DFT results

PET-OMAD-S (machine-learned potential) predicts that LaRuIrP2 [P4/nmm] has an elastic constant C44 of 64.20 GPa, a ν_VRH of 0.316, a speed of sound (longitudinal, polycrystalline) of 4.961 km s⁻¹, a S-wave velocity of the polycrystalline material of 2.572 km s⁻¹ and an elastic-constant Debye temperature T_D of 335.4 K.

r2SCAN+SOC gives Hf₄NbMoC₄N₂ [C2] (remark: doubtful: it includes the strain energy of another functional's geometry) an enthalpy of formation of -0.96 eV atom⁻¹.

HSE06 predicts that Cd substituting for In (site 7 of 8) in In8P4As3Sb [Cm] (1 in 16) has a calculated widest DOS gap near the Fermi level E_F of 0.260 eV and a calculated energy of the lowest unoccupied state relative to the highest occupied state of 0.000 eV.

BEEF-vdW predicts that Y₂Sc₂CSb₂ [I4/mmm] has a mean density of states in a window of roughly ±0.4 eV centred on E_F of 0.721 states/eV per atom.

r²SCAN gives Cs₄LiNi₅S₈ [Pm] (near configuration) an energy of the pair relative to the two isolated defects of 0.669 eV.

r²SCAN gives Ta₅WRu₆ [Immm] an atomic volume of 15.6 Å^3/atom.

PBEsol gives the (11-20) surface of Rh2Co3Ni [P3m1] (5.1 Å film) a mean density of states in a window of roughly ±0.2 eV centred on E_F of 1.509 states/eV per atom, a spin polarisation of the electronic states near the Fermi level of -40.86 % and a largest local magnetic moment (spin contribution) of 1.976 μ_B.

r2SCAN+SOC gives a lead-for-indium substitution (site 1 of 2) in YZnIn₆ [P4/mmm] (1 of 24 replaced) a mean density of states in a window of roughly ±0.4 eV centred on E_F of 0.458 states/eV per atom.